Simulation summary

O<sub>4</sub>Rb<sub>4</sub>Rh [C2/m, No. 12]
functional: TASK
net magnetization: 0.3 μB per atom

Ag<sub>5</sub>Se<sub>4</sub>Sr [Immm, No. 71]
functional: PET-OMat-S (machine-learned potential)
average volume per atom: 25 Å3/atom